Li2Mg3Si2 [R3m] was studied in r²SCAN, where its quadrupole resonance frequency of ⁷Li equals 0.039 MHz and its quadrupole coupling of ⁷Li equals 0.079 MHz.